Computed values

ordered In0.2Ga0.4Al0.4N [#44], neutral Ga vacancy (VGa), 30-atom simulation cell; DFT-PBEsol; net spin moment of the cell 3 μB; largest spin moment on one atom 0.521 μB
(0 1 0) Ca3Mg2In3 surface [#71], 7.4 Å slab; DFT-HSE06 (remark: doubtful); density of states within about 0.2 eV of the Fermi level 0.666 states/eV per atom
ordered Sc0.5In0.5N [#15]; DFT-HSE06; calculated widest gap near the Fermi level 2.796 eV; calculated gap between filled and empty levels 2.796 eV
NbW3S6Se2 [#156], neutral Nb vacancy (VNb), 48-atom supercell, referenced to the pure elements; DFT-r2SCAN (remark: doubtful: it includes the strain energy of another functional's geometry); formation energy 5.82 eV
CuInSiO4 [#74], Bi-on-Si substitution (BiSi), 1 in every 6 substituted; SCAN+rVV10 (remark: doubtful: it includes the strain energy of another functional's geometry); substitution energy 4.78 eV
(0 1 0) CsRbPdSe2 surface [#44], 11.4 Å slab; TM (remark: doubtful: it includes the strain energy of another functional's geometry); surface energy 0.46 J/m²
(1 1 0) RhZnSn surface [#216], 4.3 Å slab; HISS; work function 4.57 eV
PdNi4In [#216]; DFT-HSE06; bulk modulus 176 GPa
Pt2NiZn [#139]; MACE-MPA-0 (machine-learned potential); lowest optical phonon at the zone centre (negative if imaginary) 93.56 cm⁻¹
HfPd12In3 [#123], Ag-on-Pd substitution (AgPd) (site 2 of 5), 1 in every 24 substituted; DFT-r2SCAN; lattice constant a 4.010 Å; lattice constant c 15.93 Å; mean distance from the doped site to its 12 nearest neighbours 2.834 Å; change in volume per atom 0.408 %
Y8C4Bi [#12], neutral C vacancy (VC) (site 2 of 2), 26-atom supercell, referenced to the pure elements; DFT-HSE06 (remark: doubtful: it includes the strain energy of another functional's geometry); formation energy 1.46 eV
MgTiTa [#129], Sc-on-Ta substitution (ScTa), 1 in every 8 substituted; DFT-r2SCAN; lattice constant a 3.297 Å; lattice constant c 10.73 Å; mean distance from the doped site to its 14 nearest neighbours 3.099 Å; change in volume per atom 1.120 %
ordered Cd2Zr0.5Ti0.5O4 [#17]; MACE-MPA-0 (machine-learned potential); volume 14.2 Å³ per atom
Ti5TaSb2 [#115], neutral Ta antisite on the Sb site (TaSb), 32-atom supercell, referenced to the pure elements; PET-MAD-S 1.6 (machine-learned potential); formation energy 1.66 eV
(10-10) Sc3GaO surface [#194], 5.3 Å slab; SevenNet-l3i5 (machine-learned potential); surface energy 1.23 J/m²
(10-11) Co2Pd3 surface [#166], 6.9 Å slab; DFT-PBEsol; net magnetic moment 0.91 μB per atom